DFT results

With r2SCAN+rVV10, we obtain for monoclinic Ba4Bi2As (barium bismuth arsenide) (#12) a field gradient Vzz (Bi) of 54.3 ×10²¹ V/m², a field gradient's asymmetry (Bi) of 0.26, a quadrupole coupling size (Bi) of 554 MHz, a highest NQR line (Bi) of 91.9 MHz, a field gradient Vzz (As) of 6.64 ×10²¹ V/m² and a field gradient's asymmetry (As) of 0.04.

With DFT-r2SCAN, we obtain for hexagonal Sc6ZnBi2 intermetallic (#189) a magnetisation of 0.33 T and a spin polarisation at Fermi level of 54 %.

With r2SCAN+rVV10 shifted to the HSE06 gap, we obtain for PSeCl (C2/m) a refractive index at 589 nm (at 23° from a) of 2.14, a refractive index at 589 nm (at 31° from c) of 2.43 and a refractive index at 589 nm (along b) of 2.71.

Calculations on FePd8Au2 (C2/m) with DFT-r2SCAN yield a nearest neighbours (Fe–Pd) of 2.69 Å, a nearest neighbours (Pd–Pd) of 2.69 Å and a nearest neighbours (Pd–Au) of 2.78 Å.

With DFT-r2SCAN, we obtain for orthorhombic PtRhO4 (platinum rhodium oxide) (#65) a log moment slope with log volume of 2.02 and a hydrostatic bulk modulus of 256 GPa.

With DFT-r2SCAN, we obtain for hexagonal La2Cu6P3 (lanthanum copper phosphide) (#189) a calculated band gap of 0.00 eV.

With DFT-r2SCAN, we obtain for tetragonal Sr2CaWO6 a density of 5.94 g/cm³.

With r2SCAN+U, we obtain for tetragonal Mg30CoMnO32 (magnesium cobalt manganese oxide) (#123) an effective density of valence states at 300 K of 2.8e+20 per cm³, a distance to the next valence band of its spin of 0.00 eV and a distance to the valence top of the other spin of 1.10 eV.